Q: What does optPBE-vdW give for tetragonal FeCo2Sn in P4/mmm (biaxially strained by +1.6% in the (001) plane, cell otherwise fixed)?
A: The density of states within about 0.2 eV of the Fermi level is 0.693 states/eV per atom, the mean Fermi velocity is 2.928 10⁵ m/s, the spin polarisation near the Fermi level is -39.95 %, the largest spin moment on one atom is 2.890 μB, the energy relative to the unstrained cell is 5.928 meV/atom and the mean in-plane stress, positive in tension is 4.559 GPa.